Simulation summary

Formula	Symmetry	System	Theory	Remark	Result
CdMnBr₄	-	2D sheet	PBE+U	-	magnetic moment 0.8 Bohr magnetons per atom
tetragonal TiRuO₄	#113	(100)-oriented surface, film thickness 4.7 Å	DFT (PBE)	-	specific surface energy 1.1 J/m²
MgZnO2	Cm	Cu substituting for Mg (site 4 of 4), 1 in 8	DFT (r2SCAN)	-	net μ_spin per cell 1 μ_B; maximum local spin moment 0.660 μ_B
monoclinic Ga₂PAs	#12	(100)-oriented surface, film thickness 13.1 Å	PBEsol+D3+SOC	-	CBM depth below vacuum 4.5 eV
monoclinic IrCoGeSi	#4	-	MACE-MPA-0 (machine-learned potential)	-	wavenumber of the lowest-lying optical phonon at the Brillouin zone centre (negative if imaginary) 76.99 cm⁻¹
GaAlN₂	-	(112̄0)-cut slab, ≈8 Å thick, Ga → Sc substitution at the outermost Ga sites	DFT-LDA	-	CBM depth below vacuum 2.2 eV
hexagonal Al₂SeS	#186	2D sheet, number of layers: 1	PBE+D3	doubtful	CBM depth below vacuum 3.9 eV
orthorhombic CoCu	#59	(001)-oriented surface, film thickness 5.0 Å	DFT (PBEsol)	-	mean nearest-neighbor separation 2.410 Å; slab thickness between the outermost nuclei 3.705 Å; separation of the closest pair of atoms 2.410 Å